formula	space group	case	theory	remark	result
Ti2Si3C5	R3m	-	SCAN+rVV10	doubtful: it includes the strain energy of another functional's geometry	formation energy -0.27 eV per atom
Mg3Pt2Au	P4/mmm	-	PET-OMat-S (machine-learned potential)	without LO-TO splitting	highest zone-center phonon 302 cm⁻¹
Ti2AlN	P63/mmc	+2% axial strain along [1-100] at fixed cross-section	rVV10	-	density of states within about 0.2 eV of the Fermi level 0.490 states/eV per atom
Mg2SeTe	I-42d	at 4.5 GPa	PET-MAD-S 1.6 (machine-learned potential)	-	mean lattice thermal conductivity at 300 K 6.912 W/(m K); lattice thermal conductivity across the c axis at 300 K 7.014 W/(m K); lattice thermal conductivity along the c axis at 300 K 6.707 W/(m K); mean lattice thermal conductivity at 300 K with a single isotope of each element 7.189 W/(m K)
PtSTe	F-43m	-	PET-OMat-S (machine-learned potential)	-	lowest optical phonon at the zone centre (negative if imaginary) 70.96 cm⁻¹
TlSe-type thallium indium telluride	-	-	r²SCAN	without LO-TO splitting	highest zone-center phonon 186 cm⁻¹
Au3GaBi2	I4/mmm	cell parameters taken from Au3SnBi2	HSE	-	lowest optical phonon at the zone centre (negative if imaginary) -35.75 cm⁻¹
NbWSiC3	P3m1	-1.6% biaxial strain in the (10-10) plane	r2SCAN-L	-	density of states within about 0.2 eV of the Fermi level 0.422 states/eV per atom; energy relative to the unstrained cell 9.249 meV/atom; mean in-plane stress, positive in tension -7.290 GPa
OsHBr6	C2/m	-	TASK	-	largest spin moment on one atom 1.955 μB
PdNi2AgSn2	Cmmm	+1.6% (100) biaxial strain	r²SCAN	-	density of states within about 0.2 eV of the Fermi level 0.491 states/eV per atom; energy relative to the unstrained cell 4.054 meV/atom; mean in-plane stress, positive in tension 2.350 GPa
KRbLaYTe4	P2/m	-	vdW-DF-cx	-	hole mass (harmonic mean over directions) 0.398 m_e; energy of mixing from Rb2LaYTe4 and K2LaYTe4 in the P2/m structure 7.115 meV/atom
ordered InGa0.5Al0.5O3	P-6m2	pressurized to 5 GPa	HSE06+BSE	-	refractive index at 589 nm with excitons 1.962